Calculated properties

According to DFT-PBEsol, rhombohedral CuGaSi$_{2}$O$_{6}$ (R3, no. 146) (remark: doubtful: the gap is so narrow that the bands may be inverted) has a CBM effective mass of 0.36 m0.